Simulation summary

transition-state theory on ωB97M-V//r²SCAN+rVV10 run on otherwise H-terminated GaN(0001), reaction NH3(g) + CH3* → NH2* + CH4(g) (exchange with a surface group; the molecule's H atom bonds to the surface group's C atom, and the rest of the molecule stays on the surface) at a surface B atom next to Ga, H on three top atoms in four, a neighbouring Ga bears H, 1.05 nm² cell (remark: not checked against measurements) finished: lg(r/s⁻¹) per free surface site, gas → TS, 1 Torr, 700 °C = 1.7, lg(r/s⁻¹) per free surface site, gas → TS, 1 Torr, 900 °C = 1.9, lg(r/s⁻¹) per free surface site, gas → TS, 1 Torr, 1100 °C = 2.1, log10 of the surface reaction rate constant in s⁻¹, starting from the adsorbed state, at 700 °C = 2.8, log10 of the surface reaction rate constant in s⁻¹, starting from the adsorbed state, at 900 °C = 4.5, log10 of the surface reaction rate constant in s⁻¹, starting from the adsorbed state, at 1100 °C = 5.8
transition-state theory on HSE06-D3(BJ)//r²SCAN+rVV10 with a CCSD(T) cluster correction run on hydroxylated α-cristobalite SiO₂(101) (4.9 OH/nm², single silanols), etch step (*NH)2(*O)SiF + HCl(g) → (*NH)2SiClF + *OH (HCl breaking the Si-O back bond; NH in place of two of the site's O neighbours), 1.63 nm² cell (remark: r2SCAN+rVV10 missed its lab check on barriers) finished: common logarithm of the rate in s⁻¹ per empty site for crossing the barrier from the gas at 1 Torr and 25 °C = -28.2, common logarithm of the rate in s⁻¹ per empty site for crossing the barrier from the gas at 1 Torr and 250 °C = -15.2, common logarithm of the rate in s⁻¹ per empty site for crossing the barrier from the gas at 1 Torr and 600 °C = -8.2, log10 k (k in s⁻¹, reaction from the adsorbed state, 25 °C) = -25.8, log10 k (k in s⁻¹, reaction from the adsorbed state, 250 °C) = -9.6, log10 k (k in s⁻¹, reaction from the adsorbed state, 600 °C) = -1.1
transition-state theory on RPBE//r²SCAN+rVV10 run on Ge(001)-(2×1):Cl, reaction SiH4(g) + Cl* → H* + SiH3Cl(g) (exchange with a surface group; the two bonds swap partners) at a surface Ge atom, 2.56 nm² cell (remark: not checked against measurements) finished: lg(r/s⁻¹) per free surface site, gas → TS, 1 Torr, 300 °C = -13.9, lg(r/s⁻¹) per free surface site, gas → TS, 1 Torr, 400 °C = -11.4, lg(r/s⁻¹) per free surface site, gas → TS, 1 Torr, 500 °C = -9.5
transition-state theory on r²SCAN+rVV10 run on H-passivated Si(111) with a single H on every outermost Si atom, reaction Si-H* + Si2Cl6 → Si-Si(SiCl3)Cl2* + HCl (ligand exchange on a hydrogen-ended surface; SiCl3 = trichlorosilyl), 1.15 nm² cell (remark: not checked against measurements) finished: log_10 r for barrier crossing from the gas phase (r in s⁻¹ per unoccupied site, p = 1 Torr, T = 100 °C) = -27.8, log_10 r for barrier crossing from the gas phase (r in s⁻¹ per unoccupied site, p = 1 Torr, T = 200 °C) = -21.8, log_10 r for barrier crossing from the gas phase (r in s⁻¹ per unoccupied site, p = 1 Torr, T = 300 °C) = -17.8, log_10 r for barrier crossing from the gas phase (r in s⁻¹ per unoccupied site, p = 1 Torr, T = 400 °C) = -15.0, base-10 logarithm of the forward reaction rate constant (s⁻¹) from the adsorbed complex at 100 °C = -19.4, base-10 logarithm of the forward reaction rate constant (s⁻¹) from the adsorbed complex at 200 °C = -12.7